compound  system  theory  remark  result
bixbyite (Ia-3) In2O3 with a hydroxylated (111) face carrying bridging OH at an areal density of 3.4 nm⁻²  surface In atom (bonded to 5 O; 1.5 Å below the adsorbate-free surface's top heavy atom) beside the adsorbed product of the step O-H* + Ta(NMe2)5 → O-Ta(NMe2)4* + HNMe2, coverage 0.56 per nm²  PBEsol ΔSCF on r²SCAN+rVV10 geometries  its lab check passed, but had no case like this; its calibration, in a metal, may not carry over; the product may have lower forms  BE(In 3d5/2) relative to E_vac of the surface prior to adsorption (single-line experimental calibration) 448.58 eV
adsorbate-free Cu(111)  In atom (bonded to 3 Cl, and to 3 Cu of the surface) of intact adsorbed InCl3, coverage 1.14 per nm²  RPBE ΔSCF on r²SCAN+rVV10 geometries  its lab check passed, but had no case like this; its calibration, in a metal, may not carry over; at best metastable, as a reacted form is lower  In 3d5/2 BE (vs. EF, one-point calibration to experiment) 444.26 eV
AlN(0001) surface with three F atoms per four surface Al atoms  In atom (in C2H6In; bonded to 2 C, and to 2 F of the surface) of reacted InMe3 (split into C2H6In (on Al and F) and CH3 (on Al)), coverage 1.00 per nm²  HSE06 ΔSCF on r²SCAN+rVV10 geometries  its lab check passed, but had no case like this; the slab has an unscreened polarization field; the slab's own field lowers the top's lines by roughly 0.55 eV against the substrate's; its calibration, in a metal, may not carry over; other products may be lower  BE(In 3d5/2) relative to E_vac of the surface prior to adsorption (single-line experimental calibration) 451.89 eV
hydroxyl-covered monoclinic HfO2(-111) with OH densities of 2.3 nm⁻² (terminal) and 2.3 nm⁻² (bridging)  In atom (in C2H6In; bonded to 2 C, and to 2 O of the surface) of the adsorbed product of the step O-H* + InMe3 → O-InMe2* + CH4, coverage 0.76 per nm²  HSE06 ΔSCF on r²SCAN+rVV10 geometries  its lab check passed, but had no case like this; its calibration, in a metal, may not carry over; the product may have lower forms  BE(In 3d5/2) relative to E_vac of the surface prior to adsorption (single-line experimental calibration) 449.60 eV
clean Ge(100)-p(2×2) with buckled dimers  In atom (in CH3In; bonded to C, and to 2 Ge of the surface) of the adsorbed product of the step InMe2* → InMe* + Me* (earlier: InMe3 dissociates at its bond to Me), coverage 0.78 per nm²  r²SCAN ΔSCF on r²SCAN+rVV10 geometries  its lab check passed, but had no case like this; its calibration, in a metal, may not carry over; the product may have lower forms  BE(In 3d5/2) relative to E_vac of the surface prior to adsorption (single-line experimental calibration) 449.03 eV
bare InP (110) substrate  surface In atom (bonded to 3 P, and to O of the adsorbate; 0.5 Å below the adsorbate-free surface's top heavy atom) beside intact adsorbed RuO4, coverage 0.68 per nm²  PBEsol ΔSCF on r²SCAN+rVV10 geometries  its lab check passed, but had no case like this; partly dissociated, with a bond stretched by over 18%; its calibration, in a metal, may not carry over; at best metastable, as a reacted form is lower  BE(In 3d5/2) relative to E_vac of the surface prior to adsorption (single-line experimental calibration) 449.28 eV
SnO2(110) (rutile), hydroxylated, with 4.7 terminal OH/nm² and 4.7 bridging OH/nm²  In atom (in CH3In; bonded to C, and to 4 O of the surface) of the adsorbed product of the step O-H* + O-InMe2* → (O)2InMe* + CH4 (earlier: InMe3 binds at O-H and loses Me as CH4), coverage 0.78 per nm²  HSE06 ΔSCF on r²SCAN+rVV10 geometries  its lab check passed, but had no case like this; its calibration, in a metal, may not carry over; the product may have lower forms  BE(In 3d5/2) relative to E_vac of the surface prior to adsorption (single-line experimental calibration) 450.39 eV
clean rutile TiO2(110)  In atom (in C2H6In; bonded to 2 C, and to 2 O of the surface) of the adsorbed product of the step InMe3 → InMe2* + Me*, coverage 0.87 per nm²  PBEsol ΔSCF on r²SCAN+rVV10 geometries  its lab check passed, but had no case like this; its calibration, in a metal, may not carry over; the product may have lower forms  BE(In 3d5/2) relative to E_vac of the surface prior to adsorption (single-line experimental calibration) 450.50 eV